DFT results

| Compound | Symmetry | System | Method | Average outward displacement of the defect's nearest neighbors [Å] | Largest host-atom relaxation distance [Å] |
|---|---|---|---|---|---|
| Cs2BaThS4 | P2/m, monoclinic | neutral barium-site vacancy (V_{Ba}), 32-atom supercell | r²SCAN | 0.095 | 0.168 |